Simulation summary

crystal, space group, functional, result, observed
SrCrN2, P21/c, r2SCAN meta-GGA, electron m* (∥ c) 0.61 mₑ; conduction-band effective mass along the bc-plane normal 5.7 mₑ; m_e*[010] 7.0 mₑ, -
Th2CBr3, "C2/m, no. 12", r2SCAN+rVV10, electron effective mass m_e* at 19° from a 1.7 mₑ; m_e*[010] 2.1 mₑ; electron effective mass in a direction tilted 19 degrees from the perpendicular to the ab plane 7.4 mₑ, -
MgTiTeO6, "P-31c, no. 163", r2SCAN meta-GGA, electron effective mass in the ab plane 0.88 mₑ; electron m* (∥ c) 4.0 mₑ, -
Y(SH)3, "P63/m, no. 176", r2SCAN meta-GGA, electron effective mass in the ab plane 0.65 mₑ; electron m* (∥ c) 0.48 mₑ, -
BaSnO3, Pnma, r2SCAN meta-GGA, m_e*[010] 0.43 mₑ; conduction-band effective mass along a 0.43 mₑ; electron m* (∥ c) 0.48 mₑ, "BaSnO3 (cubic perovskite, Pm-3m): electron mass 0.19 m_e (film, 1.6e+19 carriers per cm³, n-type, at or below this carrier density)"
K4HBrCl2, P2/m, r2SCAN+rVV10, m_e*[010] 0.68 mₑ; electron effective mass in a direction tilted 7 degrees from the perpendicular to the ab plane 1.0 mₑ; electron effective mass m_e* at 7° from a 1.6 mₑ, -
C14H10CdO6, "P2/c, no. 13", r2SCAN+rVV10, effective mass of electrons at an angle of 9° to the normal of the (100) plane 1.9 mₑ; conduction-band effective mass at 9° from the c axis 4.0 mₑ; m_e*[010] 11 mₑ, -
Ac3FeO6, "Cmc21, no. 36", r2SCAN+U, conduction-band effective mass along a 2.1 mₑ; m_e*[010] 2.9 mₑ; electron m* (∥ c) 4.0 mₑ, -
C6H15N3OP2, "P-3, no. 147", r2SCAN+rVV10, electron effective mass in the ab plane 1.8 mₑ; electron m* (∥ c) 13 mₑ, -
Zn3BeO4, "I-42m, no. 121", r2SCAN meta-GGA, electron effective mass in the ab plane 0.29 mₑ; electron m* (∥ c) 0.30 mₑ, -
TiF3, "Cmmm, no. 65", r2SCAN+U, conduction-band effective mass along a 1.4 mₑ; m_e*[010] 2.4 mₑ; electron m* (∥ c) 24 mₑ, -
ordered BiIn2.25Ga0.75S6, "Pm, no. 6", r2SCAN+rVV10, m_e*[010] 0.28 mₑ; conduction-band effective mass along the bc-plane normal 0.67 mₑ; electron m* (∥ c) 0.82 mₑ, -